DFT results

crystal & space group & case & functional & r2SCAN mean-field band gap underlying one-shot GW [eV] \\
\hline
tetragonal WNiSr$_{2}$O$_{6}$ & - & start: r²SCAN & DFT (r²SCAN) & 2.75 \\
VSnO$_{4}$ & Cmmm, #65 & start: r²SCAN & DFT (r²SCAN) & 0.58 \\